* GaInCu2Se4 (I-4), +3% biaxial strain in the (001) plane: GGA-PBE strain energy E_s 8.252 meV atom⁻¹, mean in-plane stress σ_∥ (positive = tensile) 1.836 GPa
* Sn2Sb2Se5 (Cm), +0.8% biaxial strain in the (001) plane: GGA-PBEsol (remark: doubtful) strain energy E_s 1.080 meV atom⁻¹
* Ga2TeSe (P3m1), +0.8% biaxial strain in the (0001) plane: PET-OMat-S+D3(BJ) (machine-learned potential) strain energy E_s 1.020 meV atom⁻¹, mean in-plane stress σ_∥ (positive = tensile) 0.742 GPa
* wurtzite aluminum nitride, -4.5% uniaxial strain along [11-20], other dimensions held: revPBE+D3 (remark: doubtful: it includes the strain energy of another functional's geometry) strain energy E_s 6.739 meV atom⁻¹
* sulfur (S) (P3121), +2.4% biaxial strain in the (11-20) plane: PBE+D4 strain energy E_s 6.044 meV atom⁻¹, mean in-plane stress σ_∥ (positive = tensile) 1.741 GPa
* Au5Ba (P6/mmm), +4.5% uniaxial strain along [1-100], other dimensions held: r²SCAN strain energy E_s 10.67 meV atom⁻¹, uniaxial tensile stress (negative in compression) 3.454 GPa
* C15 Mo2Zr (Fd-3m), +1.6% biaxial strain in the (001) plane: PET-OMat-S (machine-learned potential) strain energy E_s 6.271 meV atom⁻¹, mean in-plane stress σ_∥ (positive = tensile) 3.354 GPa
* ZnCdMg2S4 (I-42m), +2.4% biaxial strain in the (001) plane, other dimensions held: LDA strain energy E_s 10.71 meV atom⁻¹, mean in-plane stress σ_∥ (positive = tensile) 3.109 GPa